bare Co(0001), Pt atom (bonded to 7 C) of intact adsorbed Pt(MeCp)Me3, coverage 1.19 per nm² by r²SCAN ΔSCF on r²SCAN+rVV10 geometries (remark: its lab check passed, but had no case like this; its calibration, in a metal, may not carry over; at best metastable, as a reacted form is lower; a charge-transfer final state, so the main line may lie higher; less sure for a transition metal in a compound) -> core-level Pt 4f7/2 binding energy (from the Fermi level, calibrated to one measured line) 73.51 eV
aqueous cleavage of the Ge-Ge bond of Ge(OH)2-Ge on an edge of a ten-atom cage cut from germanium and capped with H, as on a (100) face (a cluster model of germanium) by F⁻, microsolvated by 3 extra waters, 1 mol/L etchant, associative route by PBE0-D3(BJ)/SMD//B3LYP-D4 (remark: this method missed its lab check; ωB97M-V's barriers for Ge and SiGe are far above those from measured etch rates) -> Gibbs energy barrier at 25 °C (largest rise from the reactants or any minimum reached first) 117.9 kJ/mol, log10 of the Eyring rate per bond in s⁻¹ (25 °C, 1 mol/L of etchant) -7.9
MoN [Pnma], interstitial S atom, other low-energy position, S in place of a host N pushed off-site, S neighbors Mo ×6 and N ×6, S offset 0.06 Å from the nearest regular N lattice site by r2SCAN -> shortest S-Mo distance 2.30 Å, shortest S-N distance 2.84 Å
amorphous In-Zn-O with In:Zn = 1:2, In atom (bonded to 4 O; to 5 O without the defect; 2.75 Å from the defect) at an O vacancy holding two H (charge 0; as two H on metals; the missing O was bonded to 2 In and 2 Zn; nearest metals Zn at 1.9 Å, In at 2.4 Å, Zn at 2.6 Å, In at 2.8 Å and Zn at 3.0 Å) by r2SCAN (remark: such values missed their lab check, which had only other elements; a learned potential made the glass) -> quadrupole coupling C_Q of ¹¹⁵In -110 MHz, field-gradient asymmetry η 0.23
a single Ta adatom at a close-packed step of Nb(110) by transition-state theory on RPBE with PBEsol's prefactor (remark: the same calculation in r2SCAN+rVV10 missed its lab check on barriers; the slab's magnetism may be an artefact) -> rate per path of hopping on the terrace (25 °C) 3.4e+06 s⁻¹, rate per path of hopping on the terrace (100 °C) 4.4e+07 s⁻¹, rate per path of hopping on the terrace (250 °C) 8.2e+08 s⁻¹, rate per path of hopping on the terrace (400 °C) 4.1e+09 s⁻¹
the reaction MoO2I2* → MoOI2* + O* on Mo(321) precovered with 16.2 B per nm², 1.11 nm² cell by harmonic transition-state theory on optB88-vdW//rev-vdW-DF2 (remark: the same calculation in rev-vdW-DF2 missed its lab check on clean surfaces' barriers; the saddle has no imaginary mode on a rigid slab; the surface itself rearranges; the search may have missed a lower arrangement of the layer; may be too fast, as any rise to the separated fragments isn't counted) -> log10 of the reaction probability per collision from the gas (300 °C) 0.0
In-Ga-Zn oxide (amorphous, 3:1:1 metal atomic ratio), O atom (bonded to 2 In and 1 Ga; 3.46 Å from the defect) at interstitial H (charge -1; as a hydroxyl; nearest metals Ga at 2.4 Å, Ga at 2.4 Å, In at 3.0 Å, In at 3.0 Å and Zn at 3.3 Å) by LAK on r²SCAN geometries (remark: such values missed their lab check; a learned potential made the glass; metals trap two of the electrons, and in HSE06 such forms are almost never as stable as charge +1; includes a lasting rearrangement of the glass) -> quadrupole coupling C_Q of ¹⁷O 2.48 MHz
N on Te's site beside N on Te's site in the same plane in free-standing monolayer 2H-MoTe2 by HSE06 (remark: the defect holds the carrier little better than the perfect sheet does; such values missed their lab check) -> transition level above valence band (-1/-2) 1.58 eV, transition level below conduction band (-1/-2) -0.01 eV, transition level relative to the vacuum level (-1/-2) -3.64 eV
gas-phase TS for protolytic formation of Sn(CH<sub>3</sub>O)<sub>2</sub>(CH<sub>3</sub>)<sub>2</sub> from Sn(CH<sub>3</sub>O)(CH<sub>3</sub>)<sub>3</sub> and CH<sub>3</sub>OH with release of CH<sub>4</sub>, on the singlet surface by ωB97X-D3(BJ) -> Sn-C distance (breaking bond) 2.50 Å, Sn-C Mayer bond order (breaking bond) 0.56, H-O distance (breaking bond) 1.14 Å, H-O Mayer bond order (breaking bond) 0.53, Sn-O distance (forming bond) 2.17 Å, Sn-O Mayer bond order (forming bond) 0.45
wurtzite AlN, Ge–H defect pair (Ge<sub>Al</sub>–H<sub>i</sub>), charge -1, spin 1/2, about Cs symmetry, nucleus: Al with 4 N at 1.85 to 1.90 Å, 3.18 Å from the atom with the most spin by DD-PBE0 on HSE06 geometries (remark: this charge is never the stable one; the isotropic part lacks core polarization) -> isotropic ²⁷Al hyperfine coupling a -5.92 MHz, axial ²⁷Al hyperfine coupling b (A∥ = a + 2b) -0.30 MHz
gaseous ZrI, name: zirconium monoiodide by binary-encounter-Bethe (BEB) theory on G0W0 levels//ωB97X-D3(BJ) (remark: not checked against measurements; a ground state's spin is unsure) -> total electron-impact ionization cross section at 8 eV 0.621 Å², total electron-impact ionization cross section at 10 eV 1.94 Å², total electron-impact ionization cross section at 12 eV 4.08 Å², total electron-impact ionization cross section at 15 eV 6.74 Å², total electron-impact ionization cross section at 20 eV 9.61 Å², total electron-impact ionization cross section at 30 eV 12.4 Å²
ligand-exchange pathway from MoI<sub>4</sub> + SiCl<sub>4</sub> to MoClI<sub>3</sub> + SiCl<sub>3</sub>I in the gas phase by transition-state theory with Eckart tunneling on PBE0-D3(BJ)//ωB97X-D3(BJ) (remark: not checked against measurements) -> log10 of the rate constant in cm³ molecule⁻¹ s⁻¹ (100 °C, high-pressure limit) -28.4, log10 of the rate constant in cm³ molecule⁻¹ s⁻¹ (200 °C, high-pressure limit) -25.5, log10 of the rate constant in cm³ molecule⁻¹ s⁻¹ (300 °C, high-pressure limit) -23.6, log10 of the rate constant in cm³ molecule⁻¹ s⁻¹ (400 °C, high-pressure limit) -22.2